Simulation summary

rhombohedral CrSnO2 [R-3m], S(O), 1 in 14 | r²SCAN | cell parameter a: 3.081 Å | lattice parameter c: 20.07 Å | average distance from the impurity site to the 3 nearest atoms: 2.289 Å | relative variation of the volume per atom: 3.786 %
Zr6CuAs2, thin (10-10)-oriented layer, about 13 Å thick (on the ordered crystal's own axes), with Hf for the outermost Zr | GGA-PBEsol | WF: 3.80 eV
Sn2ZnO3 [Pmn21], sheet, 2 layers | HSE06+D3(BJ) | calculated direct gap Eg,dir: 2.711 eV | direction-averaged hole mass mh (harmonic mean): 1.485 m₀
monoclinic Cs4AuHCl2 [P2/m], S(Cl) (site 1 of 2), 1 in 8 | GGA-PBEsol | ΔE_sub: 3.15 eV
MgY2S4 [Cmc21] | DD-r2SCANH | calculated widest DOS gap near the Fermi level EF: 2.588 eV | calculated HOMO-LUMO energy gap ΔEHL: 2.588 eV; vs experiment: MgY2S4 (monoclinic): band gap = 2.38 eV
(110)-oriented tetragonal TaIr surface [I41/amd], 9.6 Å film | mBEEF | mean density of states in a window of roughly ±0.2 eV centred on EF: 0.705 states/eV per atom
HgTe [P3221], Ca substituting for Hg, 8.33% Ca | PBEsol+D3(BJ) | calculated widest DOS gap near the Fermi level EF: 0.607 eV | calculated HOMO-LUMO energy gap ΔEHL: 0.607 eV; vs experiment: undoped HgTe (phase not stated): band gap = 0.0 eV (zero-gap material)
Ta2CSb2 [R-3m], W substituting for Ta, 1 in 14 | r2SCAN+D3(BJ) | ΔE_sub: 1.24 eV
zincblende magnesium telluride | r²SCAN | cell parameter a: 6.466 Å; vs experiment: a = 6.42 Å (zincblende)
trigonal NbWSi3C5 [P3m1], N(C) (site 4 of 5), 1 in 20 | HSE | mean density of states in a window of roughly ±0.4 eV centred on EF: 0.232 states/eV per atom
(100)-oriented orthorhombic Sb4Se3Te3 surface [Immm], 8.5 Å film | HSE | calculated Eg: 0.00 eV; vs experiment: bulk Sb2Se1.5Te1.5 (alloy): optical gap = 0.09 eV (optical properties)
Ni2CuIn2, thin (11-20)-oriented layer, about 8 Å thick (on the ordered crystal's own axes), with Sn for the outermost In | HISS | WF: 4.61 eV
tetragonal Hf3ZrPd2 [P4mm] | optB88-vdW | calculated Eg: 0.00 eV
tetragonal TaVMo6 [P4/mmm] | GGA-PBEsol | mean density of states in a window of roughly ±0.4 eV centred on EF: 0.528 states/eV per atom
tetragonal Pb3Sn2S3Se2 [I4mm] | SCAN | calculated Eg: 0.32 eV
Rb4TeSSe4 [Cm] | SG4 | conduction-band effective mass: 0.51 m₀
CaZn2AlSi [I-4m2], neutral Ca vacancy, 25-atom cell | LDA | mean density of states in a window of roughly ±0.4 eV centred on EF: 0.289 states/eV per atom
tetragonal Pt9Zn2In [P4/mmm], neutral Vac(Zn), 24-atom cell | optPBE-vdW | mean density of states in a window of roughly ±0.4 eV centred on EF: 0.806 states/eV per atom
cubic perovskite CsEuF3, Ca(Eu), 1 in 8 | PET-OMat-S (machine-learned potential) | ΔE_sub: -0.69 eV
rhombohedral La4Zn2In [R-3m] | SevenNet-0 (machine-learned potential) | Hill shear modulus: 9.09 GPa | aggregate Young's modulus Y (VRH): 25.09 GPa | elastic constant C11: 49.60 GPa | elastic constant C12: 33.45 GPa | elastic constant C13: 24.43 GPa | elastic constant C33: 48.89 GPa
(11-20)-oriented rhombohedral YScCSe surface [R3m], 8.9 Å film | r²SCAN | VBM depth below vacuum: 3.88 eV
monoclinic IrNiCu5 [Cm] | r²SCAN | cell parameter a: 8.498 Å | b-axis length: 2.546 Å | lattice parameter c: 7.666 Å | D_calc: 11.43 g/cc | average nearest-neighbor distance: 2.498 Å | angle β between the conventional lattice vectors a and c: 95.25 degrees
(110)-oriented tetragonal NbRhAu surface [I4mm], 11.9 Å film | LDA | WF: 5.18 eV
HfCoAl2, thin (001)-oriented layer, about 13 Å thick (on the ordered crystal's own axes) | HISS | WF: 3.94 eV
(110)-oriented tetragonal ZrMoO4 surface [I41/amd], 5.3 Å film | TM | VBM depth below vacuum: 3.96 eV
tetragonal Ti5Mn4Cu [P4/mmm] | SOGGA (remark: doubtful: it includes the strain energy of another functional's geometry) | formation energy: -0.21 eV atom⁻¹
trigonal Ta5WAl2C4 [P-3m1], neutral Vac(W), 48-atom cell, from the pure elements | r²SCAN | defect formation energy: 0.71 eV
orthorhombic BaYAgTe3 [Cmcm], Cs(Ba), 1 in 6 | HSE (remark: doubtful: a missing or small moment may come from starting with too little spin, or none) | calculated widest DOS gap near the Fermi level EF: 1.400 eV | calculated HOMO-LUMO energy gap ΔEHL: 0.000 eV
orthorhombic MgV5Ru6 [Immm] | MACE-MPA-0 (machine-learned potential) (remark: without LO-TO splitting) | highest optical phonon frequency at Γ: 375 cm^-1
trigonal Ni2Cu4Al9 [P-3m1], neutral Al(Cu) (next to 8 Al and 3 Cu), 45-atom cell, from the pure elements | r²SCAN | defect formation energy: 2.10 eV
rock-salt LuS [Fm-3m], Cl substituting for S, 25% Cl | LDA | mean density of states in a window of roughly ±0.4 eV centred on EF: 0.485 states/eV per atom
rhombohedral Zr2GaC [R3m], Li(Ga), 1 in 7 | PET-OMat-S (machine-learned potential) | ΔE_sub: 1.36 eV